Formula	Symmetry	Theory	N(E$_{F}$) [per eV per atom]
monoclinic Ag$_{2}$InGa$_{6}$	C2/m	DFT (r2SCAN)	0.33